Simulation summary

At the harmonic transition-state theory on optB88-vdW//rev-vdW-DF2 level, the reaction Pt(MeCp)(CH3)3* + H* → Pt(MeCp)(CH3)2* + CH4* on Si-terminated PtSi(011) (axes b < a < c) (remark: the same calculation in rev-vdW-DF2 missed its lab check on barriers) shows a log10 of the forward rate constant in s⁻¹ (200 °C, per site at unit coverages) of 3.0, a log10 of the forward rate constant in s⁻¹ (300 °C, per site at unit coverages) of 4.8, a log10 of the forward rate constant in s⁻¹ (400 °C, per site at unit coverages) of 6.0 and a log10 of the backward rate constant in s⁻¹ (300 °C, per site at unit coverages) of -12.0.
According to harmonic transition-state theory on rev-vdW-DF2, the reaction Al(CH3CH(CH2)CH3)* → Al* + CH3CH(CH2)CH3* on Al-terminated θ-CuAl2(001) (remark: this method missed its lab check on barriers; the saddle has no imaginary mode on a rigid slab) has a log10 of the forward rate constant in s⁻¹ (200 °C) of 8.5, a log10 of the forward rate constant in s⁻¹ (300 °C) of 9.2, a log10 of the forward rate constant in s⁻¹ (400 °C) of 9.6 and a log10 of the backward rate constant in s⁻¹ (300 °C, per site at unit coverages) of 7.8.
At the harmonic transition-state theory on optB88-vdW//rev-vdW-DF2 level, the reaction Rh(CH2CHCHCH2)(Cp)* + O* → Rh(Cp)* + CH2CHCHCH2O* on Rh(111) (remark: the same calculation in rev-vdW-DF2 missed its lab check on barriers; DFT didn't follow the whole path) shows a log10 of the forward rate constant in s⁻¹ (200 °C, per site at unit coverages) of -10.0, a log10 of the forward rate constant in s⁻¹ (300 °C, per site at unit coverages) of -6.1, a log10 of the forward rate constant in s⁻¹ (400 °C, per site at unit coverages) of -3.3 and a log10 of the backward rate constant in s⁻¹ (300 °C, per site at unit coverages) of -5.8.
At the harmonic transition-state theory on rev-vdW-DF2 level, the MoO$_2$F$_2$ + B → MoO$_2$F + BF reaction with all species adsorbed on Mo(110) (remark: this method missed its lab check on barriers; the barrier may be too low, as DFT didn't follow the whole path; a lower minimum lies just before the saddle) shows a log10 of the forward rate constant in s⁻¹ (200 °C, per site at unit coverages) of 8.3, a log10 of the forward rate constant in s⁻¹ (300 °C, per site at unit coverages) of 9.0 and a log10 of the forward rate constant in s⁻¹ (400 °C, per site at unit coverages) of 9.6.
According to harmonic transition-state theory on RPBE//rev-vdW-DF2, the reaction Co(EtCp)2* → Co(cyclo[C(CHCH3)CHCHCHCH])(EtCp)* + H* on Al/Co-terminated CoAl(110) (remark: the reactant is unbound in this method, so this means little) has a log10 of the forward rate constant in s⁻¹ (200 °C) of 5.7, a log10 of the forward rate constant in s⁻¹ (300 °C) of 7.0 and a log10 of the forward rate constant in s⁻¹ (400 °C) of 7.9.
At the harmonic transition-state theory on rev-vdW-DF2 level, the CCHCHCHCCHO* fragmentation step giving CCHCHCHC* + HCO* on an Ir(211) slab (remark: this method missed its lab check on barriers) shows a log10 of the forward rate constant in s⁻¹ (200 °C) of 6.0, a log10 of the forward rate constant in s⁻¹ (300 °C) of 7.3, a log10 of the forward rate constant in s⁻¹ (400 °C) of 8.3 and a log10 of the backward rate constant in s⁻¹ (300 °C, per site at unit coverages) of 0.8.
According to harmonic transition-state theory on r2SCAN+rVV10//rev-vdW-DF2, the reaction of adsorbed MoO(NH$_3$) to form adsorbed Mo(NH$_2$)(OH) at the molybdenum/nitrogen-terminated (001) face of beta-phase Mo$_2$N (remark: the same calculation in rev-vdW-DF2 missed its lab check on barriers) has a log10 of the forward rate constant in s⁻¹ (200 °C) of 1.6, a log10 of the forward rate constant in s⁻¹ (300 °C) of 3.5 and a log10 of the forward rate constant in s⁻¹ (400 °C) of 4.9.
According to harmonic transition-state theory on rev-vdW-DF2, the surface step TiBr* + H* → Ti* + HBr* on TiN(100) terminated by both N and Ti (remark: this method missed its lab check on barriers; freeing the products takes more than this barrier; no saddle, and the path may rise further; a reactant or product has no intact minimum) has a log10 of the forward rate constant in s⁻¹ (200 °C, per site at unit coverages) of -9.5, a log10 of the forward rate constant in s⁻¹ (300 °C, per site at unit coverages) of -5.7 and a log10 of the forward rate constant in s⁻¹ (400 °C, per site at unit coverages) of -3.0.
At the harmonic transition-state theory on r2SCAN+rVV10//rev-vdW-DF2 level, cyclo[C(CHCH$_2$)CHCHCHCHCH]_ad + O_ad → cyclo[C(CHCH)CHCHCHCHCH]_ad + OH_ad on the (0001) surface of Ru (remark: the same calculation in rev-vdW-DF2 missed its lab check on barriers) shows a log10 of the forward rate constant in s⁻¹ (200 °C, per site at unit coverages) of -3.4, a log10 of the forward rate constant in s⁻¹ (300 °C, per site at unit coverages) of -0.5, a log10 of the forward rate constant in s⁻¹ (400 °C, per site at unit coverages) of 1.6 and a log10 of the backward rate constant in s⁻¹ (300 °C, per site at unit coverages) of 3.8.
According to harmonic transition-state theory on rev-vdW-DF2, the reaction Si3H8* → SiH3SiH2* + SiH3* on Si-terminated C54-TiSi2(111) precovered with 8.8 Si per nm² (surface cell area 1.36 nm²) (remark: this method missed its lab check on clean surfaces' barriers) has a log10 of the forward rate constant in s⁻¹ (200 °C) of 3.1, a log10 of the forward rate constant in s⁻¹ (300 °C) of 4.7, a log10 of the forward rate constant in s⁻¹ (400 °C) of 5.8, a log10 of the backward rate constant in s⁻¹ (300 °C, per site at unit coverages) of -2.9 and a log10 of the reaction probability per collision from the gas (300 °C) of -7.7.
According to harmonic transition-state theory on r2SCAN+rVV10//rev-vdW-DF2, the reaction CH3C(CH2)OH* → CH3C(CH)OH* + H* on Cu(111) (remark: the same calculation in rev-vdW-DF2 missed its lab check on barriers) has a log10 of the forward rate constant in s⁻¹ (200 °C) of 1.2, a log10 of the forward rate constant in s⁻¹ (300 °C) of 3.2, a log10 of the forward rate constant in s⁻¹ (400 °C) of 4.6, a log10 of the backward rate constant in s⁻¹ (300 °C, per site at unit coverages) of 5.1 and a log10 of the reaction probability per collision from the gas (300 °C) of -6.2.
At the harmonic transition-state theory on optB88-vdW//rev-vdW-DF2 level, the reaction CH3N* → CH2N* + H* on Si-terminated Mo5Si3(110) (remark: the same calculation in rev-vdW-DF2 missed its lab check on barriers) shows a log10 of the forward rate constant in s⁻¹ (200 °C) of 1.8, a log10 of the forward rate constant in s⁻¹ (300 °C) of 3.7, a log10 of the forward rate constant in s⁻¹ (400 °C) of 5.0 and a log10 of the backward rate constant in s⁻¹ (300 °C, per site at unit coverages) of 5.9.